Computed values

r2SCAN meta-GGA predicts that a neutral Pd vacancy in Sc5PtPd2 (Fmmm) (32-atom cell, from the pure elements) has an E_f of 2.01 eV.